Calculated properties

At the PBEsol level, Co2RhRu (P3m1) ((0001) plane strained biaxially by -0.75%) shows a total magnetic moment per atom of 0.75 μB per atom.